First-principles data

Formula; Space group; Functional; Remark; Net magnetic moment [μB per atom]
Zr₂Pd₂CuAu₃; P2₁/m, #11; r2SCAN meta-GGA; -; 0.00
CsBaTa₃Ru₈In₂Sn₅; P4̄m2, #115; r2SCAN+rVV10; the magnetic order is undecided; 0.01
Hf5Rh2B12; R-3m; r2SCAN meta-GGA; -; 0.00
LaMg₂TaO₆; P4₂/n, #86; r2SCAN meta-GGA; -; 0.00
YSc₃S₆; Ia3̄, #206; r2SCAN meta-GGA; -; 0.00
TiTe₂; P3̄c1, #165; r2SCAN+rVV10; -; 0.00
Ba₁₂TiO₈(O₂)₆; I4/mmm, #139; r2SCAN meta-GGA; -; 0.00
Ru5Os3PdPt; R3m; r2SCAN meta-GGA; -; 0.00
FeGa₃O₆; P2₁/m, #11; r2SCAN+U; -; 0.00
LiZr₂TaC₂O₂; R3̄m, #166; r2SCAN meta-GGA; -; 0.00
TlZrF7; P21/c; DFT (PBEsol); -; 0.00
stibiotantalite (TaSbO₄); -; r2SCAN meta-GGA; -; 0.00